DFT results

At the r2SCAN meta-GGA level, an O atom (bonded to 2 In, 1 Ga and 1 Zn; 2.70 Å from the defect) at an O vacancy holding two H (charge 0; as two H on metals; the missing O was bonded to 1 In, 1 Ga and 1 Zn; nearest metals Zn at 2.1 Å, In at 2.1 Å, Zn at 2.7 Å, Ga at 3.0 Å and Ga at 3.1 Å) in a-InGaZnO4 obtained at a quenching rate of 3 K ps⁻¹ (remark: such values missed their lab check; a learned potential made the glass) shows a C_Q(¹⁷O) of 4.63 MHz and an EFG asymmetry parameter η of 0.48.